Computed values

| formula | symmetry | method | remark | magnetic moment [μ_B/atom] |
|---|---|---|---|---|
| tetragonal Cu15 O64 Sr40 Y1 | I-4m2 | r2SCAN+U | - | 0.00 |
| tetragonal As4 Cd1 Mg1 Si2 | I-4 | r2SCAN+rVV10 | - | 0.00 |
| CuCrO4 | P21/m | r2SCAN+rVV10 | - | 0.00 |
| orthorhombic K1 O6 Ru2 Ti1 | Cmcm | r2SCAN meta-GGA | the magnetic order is undecided | 0.10 |
| tetragonal Al8 Hg6 Pb1 Te20 | I-4 | r2SCAN meta-GGA | - | 0.00 |
| tetragonal In1 Mg1 S4 Sc1 | P4122 | r2SCAN+rVV10 | - | 0.00 |
| orthorhombic K1 N2 Ta1 | Pna21 | r2SCAN meta-GGA | - | 0.00 |
| monoclinic S2 Sn1 Sr1 | P21/m | HSE06+D3 | - | 0.00 |
| triclinic N24 P8 Sn1 Zn15 | P1 | r2SCANh | - | 0.00 |
| trigonal N1 S2 Zr2 | P-3m1 | r2SCAN meta-GGA | - | 0.00 |
| Ta5Sn2C4 | P-3m1 | r2SCAN meta-GGA | - | 0.00 |
| trigonal As1 Hf7 Sc6 Te31 Ti3 | P3m1 | r2SCAN meta-GGA | - | 0.00 |
| monoclinic O14 Sc7 Y3 | Cm | r2SCAN meta-GGA | - | 0.00 |
| rhombohedral Cu2 Hf1 Ni3 | R3m | r2SCAN meta-GGA | - | 0.00 |
| CrB2 | I41/amd | r2SCAN meta-GGA | - | 0.66 |
| cubic Mo3 W1 | Fm-3m | r2SCAN meta-GGA | - | 0.00 |
| orthorhombic B4 Ni1 Sc1 | Cmmm | r2SCAN meta-GGA | - | 0.00 |
| monoclinic In15 Pb1 S16 Te8 | Cm | HSEsol | - | 0.00 |
| cubic Ag2 In1 Th1 | Fm-3m | r2SCAN meta-GGA | - | 0.00 |
| orthorhombic I2 Mn10 Pd33 Rh1 | Amm2 | r2SCAN meta-GGA | the magnetic order is undecided | 0.04 |
| orthorhombic Ba3 O13 Rb2 Rh1 Ta3 | Cmcm | r2SCAN+rVV10 | - | 0.00 |
| monoclinic Li1 O4 Ti3 | C2/m | r2SCAN meta-GGA | the magnetic order is undecided | 0.03 |
| antiperovskite La3InN | - | GGA-PBEsol | - | 0.00 |
| orthorhombic F8 In1 Li2 Rh1 | P21212 | r2SCAN meta-GGA | - | 0.00 |
| Ga5Rh3GeO14 | R3 | r2SCAN meta-GGA | - | 0.00 |
| trigonal S1 Se1 Zr1 | P-3m1 | r2SCAN meta-GGA | - | 0.00 |
| monoclinic Hf12 Mo4 N24 Sc7 Ti1 | C2 | r2SCAN meta-GGA | - | 0.00 |
| AgMoO2(AsO4) | Pna21 | r2SCAN+rVV10 | - | 0.00 |
| monoclinic Mg22 O27 Ti6 | P2/m | r2SCAN meta-GGA | - | 0.00 |
| NaCaLa3Pt5As5 | Cc | r2SCAN meta-GGA | - | 0.00 |
| WRu2Ir | Ama2 | r2SCAN meta-GGA | - | 0.00 |
| hexagonal Mg1 Nb3 O6 | P6322 | r2SCAN meta-GGA | - | 0.00 |